BaMgPd2In2 (space group P-3m1, trigonal) by GGA-PBEsol => enthalpy of formation -0.57 eV atom⁻¹